DFT results

When Ta(NH)I3 adsorbed on N-terminated ε-TaN(10-11) is calculated with rev-vdW-DF2 (remark: a pose with a barely broken bond is lower; some starts fell apart, so it may be short-lived), the N-H bond length within the adsorbate is 1.02 Å.